Computed values

Q: What does RPBE//rev-vdW-DF2 give for the reaction Ir(EtCp)(cod)* → Ir(cod)* + (EtCp)* on Ir(111) precovered with 3.7 NH per nm² (1.61 nm² cell, cod: 1,5-cyclooctadiene) (remark: the search may have missed a lower arrangement of the layer; the saddle is mainly another motion than the bond's breaking; it binds differently on the clean surface; the clean surface's value is doubtful)?
A: The ΔEa,app (covered − clean), with gas-phase reference states is 0.73 eV.

Q: What does r2SCAN+rVV10 on rev-vdW-DF2 geometries give for an ordered monolayer of the phosphonic acid C18H39O3P (R-PO(OH)2 → RPO3H* + H*, R = octadecyl, H* on a surface anion) on clean monoclinic HfO₂(001) (molecules packed at 3.79 per nm², 1 to a cell) (remark: this kind of calculation missed its lab check; such changes were mostly too negative)?
A: The work function shift relative to the uncoated surface, from the vacuum potential step in the absence of band bending is -1.54 eV.

Q: What does r2SCAN+rVV10 give for an isolated slab with 6 metal-atom layers built from bulk P42/nmc HfO₂ in the (101) orientation (indexed with a = 3.6 Å, b = 3.6 Å, c = 5.2 Å, clean slab, 2 Hf replaced by Nd in the middle layers, with 1 O vacancy, per 45 Å² cell) (remark: not checked against measurements; includes the doped film's leaving its phase)?
A: The solution energy (taking up hexagonal Nd2O3 and giving off monoclinic HfO2) is -0.618 eV per Nd and the size of the change in the vacuum-level discontinuity caused by doping is 0.46 eV.

Q: What does DFT-r2SCAN give for a near-interfacial C_i defect in the SiO₂-on-4H-SiC(11̄00) structure (0.2 Å into the 4H-SiC from interface 1, bonded to 1 C + 1 O at charge +2, bonded to 1 C + 1 O + 1 Si at charge -4, Fermi level at the VBM of 4H-SiC, against graphite) (remark: one site in one model; includes a wider rearrangement of the stack; probably a metastable form; not checked against measurements)?
A: The defect formation energy in charge state 0 is 0.88 eV.

Q: What does PBE0-D3(BJ)/SMD//B3LYP-D4 with 12 explicit outer waters give for the protolytic equilibrium [Pt(OH)₂(H₂O)₂] ⇌ [Pt(OH)₃(H₂O)]⁻ + H⁺ in aqueous medium (remark: the same calculation in ωB97M-V/SMD missed its lab check; the method's mean absolute error on like measurements is 2.2 log units)?
A: The acid dissociation exponent at 25 °C is 6.9.

Task: estimate the RPBE//r2SCAN+rVV10 result for the reaction SiMe3(NHSiMe3) → SiMe3* + NHSiMe3* (SiMe3(NHSiMe3) = hexamethyldisilazane) on clean Cu(111) (surface cell area 0.88 nm²) (remark: r2SCAN+rVV10 missed its lab check on barriers; crowded by its periodic images).
Answer: activation barrier relative to the adsorbed state 2.58 eV and energy of the transition state with respect to the separated reactants 3.15 eV

Q: What does DFT-HSE06 give for F on O's site next to a vacancy of Si in Si2N2O (Cmc21) (charge -2, spin 1/2, about C1 symmetry, nucleus: N with 2 Si at 1.68 Å, with the most spin)?
A: The p contribution to the site's PAW-sphere spin magnetisation is 0.507 electrons.

Q: What does DFT-r2SCAN give for P63mc ZnO containing 1.2×10²¹ cm⁻³ of Sb_Zn substitutional defects (2.78% of Zn sites) (periodically repeated neutral impurity with 3m point symmetry, at the pure host's r2SCAN lattice constants, SOC not included) (remark: the same calculation in HSE06 missed its lab check; another form is close in energy, and other methods may prefer it)?
A: The theoretical doping-induced change in the separation of the host-like conduction and valence band edges is 0.419 eV.

Task: estimate the ωB97M-V/SMD//B3LYP-D4 result for OH⁻-mediated Si–N bond breaking in the Si(NH₂)₂(OH)-N(SiH₃)₂ cluster model of silicon nitride in water (1 M etchant, 3 more waters treated explicitly, associative channel, distinct from the lowest-lying path found) (remark: this method missed its lab check; ωB97M-V's Si-N barriers are far below those from measured etch rates).
Answer: ΔG‡(25 °C, largest rise from reactants or any earlier minimum) 61.8 kJ/mol

Task: estimate the ωB97X-D3(BJ) result for gaseous IrCp(C2H4)(CO) (name: carbonyl(cyclopentadienyl)(ethylene)iridium).
Answer: shortest Ir–C bond length (central atom to ligand) 1.835 Å, longest Ir–C distance from the central atom to a ligand 2.281 Å, C-Ir-C2H4 angle 90 degrees, ∠C–Ir–Cp 136 ° and C2H4-Ir-Cp angle 134 degrees

Task: estimate the DD-RSH-CAM result for the Ru_Ge defect in hexagonal GeO₂.
Answer: distance between Ru and its nearest neighbor O in the +4 charge state 1.60 Å, displacement of Ru from the lattice site in charge state +4 0.05 Å, distance between Ru and its nearest neighbor O in the +3 charge state 1.61 Å, displacement of Ru from the lattice site in charge state +3 0.12 Å, distance between Ru and its nearest neighbor O in the +2 charge state 1.62 Å and displacement of Ru from the lattice site in charge state +2 0.12 Å

Q: What does DFT-r2SCAN give for a Zn atom (with a share of the trapped electrons; neighbours O at 1.95 and 1.96 Å; nearest metal In at 2.72 Å; 1.53 Å from the defect) at an O vacancy holding one H (charge -1; as H on metal; the missing O was bonded to 1 In and 3 Zn; nearest metals Zn at 1.5 Å, Zn at 2.0 Å, Zn at 2.1 Å, In at 2.1 Å and In at 3.5 Å) in amorphous In-Zn-O with In:Zn = 1:3 (remark: such values missed their lab check; a learned potential made the glass; it may ionize in a larger cell; metals trap two of the electrons, and in HSE06 such forms are almost never as stable as charge +1)?
A: The ⁶⁷Zn quadrupolar coupling constant C_Q is 41.2 MHz and the electric-field-gradient (EFG) asymmetry η is 0.21.

Task: estimate the r2SCAN+rVV10 result for Hf(OEt)4 adsorbed on Ru(0001), with a full layer of H in fcc hollows (coverage 0.63 per nm², intact) (remark: at best metastable, as a reacted form is lower in r2SCAN+rVV10).
Answer: total Bader charge summed over the adsorbate atoms, net of nuclear charge -0.01 e and change in work function on adsorption (ΔΦ) -0.66 eV

Q: What does r2SCAN+rVV10 give for monoclinic (P21/c) ZrO2 with La on 6.25% of the cation sites and compensating vacancies on 1.56% of the O sites (clamped to the polar phase's (001) plane at 0% biaxial strain, in its own lowest orientation, one quasi-random Zr30La2O63 cell)?
A: The effective coordination number of lanthanum is 6.1, the mean La bond length is 2.365 Å, the effective coordination number of zirconium is 6.6, the mean Zr bond length is 2.141 Å, the effective coordination number of oxygen is 3.3 and the mean O bond length is 2.146 Å.

Task: estimate the rev-vdW-DF2 result for MoCl₂* + H* → MoCl* + HCl* on Mo(111) (remark: this method missed its lab check; only an estimate, as no saddle converged; a reactant or product has no intact minimum).
Answer: activation energy relative to the separately adsorbed reactants 3.14 eV

Task: estimate the RPBE ΔSCF on r2SCAN+rVV10 geometries result for an N atom (bonded to 2 H and N, and to Si of the surface) of intact adsorbed N2H4 on CoSi₂(111) without adsorbates, its outer trilayer consisting of one Co plane between two Si planes (surface coverage 0.91 nm⁻²) (remark: its lab check passed, but had no case like this).
Answer: BE(N 1s) relative to the Fermi edge with single-line experimental calibration 401.44 eV

Q: What does r2SCAN with semicore states give for a Zn atom (bonded to 4 O at 1.95 to 2.11 Å) in amorphous In-Zn-O with In:Zn = 1:2 (pristine, quenched model 1) (remark: such values missed their lab check; a learned potential made the glass)?
A: The ⁶⁷Zn quadrupolar coupling constant C_Q is 22.9 MHz.

Task: estimate the binary-encounter-Bethe (BEB) theory on Hartree-Fock orbitals with an ωB97M-V threshold result for gaseous AsF2 (name: arsenic difluoride) (remark: not checked against measurements).
Answer: maximum total electron-impact ionization cross section 4.95 Å² and energy of the electron-impact ionisation cross-section maximum 96 eV

Q: What does r2SCAN+rVV10 give for gadolinium-doped Hf₀.₅Zr₀.₅O₂ in the polar Pca2_1 phase, Gd on 6.25% of cation sites with compensating V_O on 1.56% of O sites ((001) film, equibiaxial strain -3%, one SQS realization, cell contents Hf₁₅Zr₁₅Gd₂O₆₃) (remark: not checked against measurements; 4f levels left out)?
A: The theoretical energy gap (counting any defect levels) is 3.79 eV.

Task: estimate the DFT-r2SCAN result for the Σ83 (735)[11-2] symmetric tilt grain boundary in CsCl-type RhAl (remark: not checked against measurements).
Answer: γGB 1.594 J m-2 and excess volume per area, ΔV/A 0.41 Å

Q: What does optB88-vdW//rev-vdW-DF2 give for the reaction Mo((CH3)3CNH)(NH)* → Mo((CH3)3CN)(NH)* + H* on Mo/N-terminated β-Mo2N(001) (remark: this method puts whole depositions too far uphill; the program warned about an electronic state)?
A: The ΔE of reaction with adsorbates at infinite separation is -0.40 eV.

Q: What does ωB97X-D3(BJ) give for gaseous SiMeF3⁻ (doublet, anion of: trifluoro(methyl)silane) (remark: the ion is at best metastable)?
A: The Hirshfeld charge on Si is 0.15 e, the charge on the methyl ligand from Hirshfeld population analysis is -0.23 e, the algebraically smallest Hirshfeld charge of an individual fluorine atom is -0.32 e, the maximum F partial atomic charge (Hirshfeld) is -0.28 e, the Hirshfeld spin population ρ_spin(Si) is 0.69 and the integrated Hirshfeld spin density on the methyl group is 0.07.

Task: estimate the LC-ωPBE-D3(BJ)/SMD//B3LYP-D4 result for the aqueous oxidation of the Si-Si bond of SiH2(OH)-SiH2BH3⁻ (a cluster model of boron-doped silicon) by peracetic acid (3 further explicit waters, etchant at 1 mol/L, multistep oxidation) (remark: this method missed its lab check).
Answer: ΔG‡(25 °C, largest rise from reactants or any earlier minimum) 112.4 kJ/mol and log10 of the pseudo-first-order Eyring rate constant per bond in s⁻¹ at 25 °C and 1 mol/L etchant -6.9

Task: estimate the transition-state theory on r2SCAN-D4//PBE0-D3(BJ) result for the gas-phase reaction Mo(NEt2)5 → MoH(NEt2)4 + EtN=CHMe (remark: not checked against measurements).
Answer: log10 of the HPL rate constant k∞ in s⁻¹ at 200 °C -3.7, log10 of the HPL rate constant k∞ in s⁻¹ at 300 °C -0.7 and log10 of the HPL rate constant k∞ in s⁻¹ at 400 °C 1.4

Q: What does ωB97M-V without VV10//ωB97X-D3(BJ) give for gaseous AlMe2I (name: iododimethylaluminium)?
A: The dipole moment is 2.12 D.

Q: What does LDA on r2SCAN+rVV10 geometries give for a freestanding (101)-oriented Hf₀.₅Zr₀.₅O₂ thin film 8 cation layers thick, cut from the ferroelectric orthorhombic Pca2_1 phase (c-axis polarization, plane-by-plane Hf/Zr alternation, 1 extra F⁻ on the + surface and as many extra H⁺ on the − surface per 37 Å² cell) (remark: not checked against measurements)?
A: The surface energy per unit area (mean of both faces, relative to the crystal and free HF at 0 K) is 1.28 J m-2, the energy measured from the monoclinic (P21/c) bulk and a reservoir of free HF at 0 K is 409.9 meV per cation, the ΔE_bulk of the parent phase relative to the m-phase (P21/c) is 43.3 meV per cation and the ΔE per surface charge pair added by HF uptake, vs. the bare slab (negative if favorable) is -3.579 eV.

Q: What does LAK on r2SCAN geometries give for an O atom (bonded to 3 In and 1 Zn at 1.92 to 2.30 Å) in amorphous In-Ga-Zn-O (In:Ga:Zn = 5:1:3) (pristine, quenched model 2) (remark: such values missed their lab check; a learned potential made the glass)?
A: The oxygen-17 quadrupolar coupling C_Q is 2.82 MHz.

Q: What does PBE0-D3(BJ) give for the gas-phase reaction GaH2(SMe) → GaH + MeSH (remark: not checked against measurements)?
A: The single-step enthalpy barrier at 298 K is 209.3 kJ/mol and the single-step entropy of activation, ΔS‡, at 298 K and 1 bar is 0 J/(mol K).

Task: estimate the r2SCAN + T-matrix and Boltzmann transport result for the N_As defect in InAs (electrically neutral) (remark: this method missed its lab check; the host's gap nearly or wholly closes in this functional).
Answer: lattice contribution to the thermal conductivity at 300 K with 1 × 10¹⁷ defects per cm³ 24.2 W m⁻¹ K⁻¹, phonon thermal conductivity at 300 K and a defect density of 1 × 10¹⁸ cm⁻³ 24.1 W m⁻¹ K⁻¹, lattice thermal conductivity (LTC) with 1 × 10^19 defects/cm^3 at T = 300 K 23.2 W m⁻¹ K⁻¹, κph (T = 300 K, N_def = 1 × 10²⁰ cm⁻³) 18.2 W m⁻¹ K⁻¹ and 300 K lattice thermal conductivity at a defect density of 1E21 cm-3 9.64 W m⁻¹ K⁻¹

Task: estimate the r2SCAN+rVV10 result for the band of the O-H stretch of weakly hydrogen-bonded OH bonded to Si (the higher in wavenumber of 2 such; one mode per cell) at the reacting site before the step O-H* + O-MoCl4* → (O)2MoCl3* + HCl (earlier: MoCl5 binds at O-H and loses Cl as HCl) on amorphous SiO2 with 4.1 OH per nm² (1.5 nm² cell) (remark: such values missed their lab check in r2SCAN+rVV10; one small patch, and a learned potential made the glass).
Answer: harm. freq. 3745 cm-1 and harmonic band position after H → D exchange 2727 cm-1

Task: estimate the r2SCAN+rVV10 result for atomic O adsorbed on GaAs(100)-(2×2), ending in As dimers with one H each (coverage 0.78 per nm², reacted: OH (with H from the surface, on As)) (remark: not checked against measurements; other products may be lower).
Answer: reactive adsorption energy relative to the gas-phase molecule (negative = exothermic) -4.93 eV

Q: What does transition-state theory on ωB97M-V//r2SCAN+rVV10 give for the reaction C5H7O2* + H* → Hacac at a full inhibitor layer of acetylacetone (enol) (bound by Hacac + OH* → C5H7O2* + H2O; 2.0 per nm²) on amorphous TiO2 with 4.1 OH per nm² (1.46 nm² cell) (remark: r2SCAN+rVV10 missed its lab check on layers' densities and losses; a higher saddle may lie on the way; one patch of a glass that a learned potential made)?
A: The Arrhenius Ea of the forward reaction at 250 °C is 0.39 eV, the log10(kf/s⁻¹) at 250 °C is 9.2 and the log10 of the reverse rate constant in s⁻¹ at 250 °C is 11.7.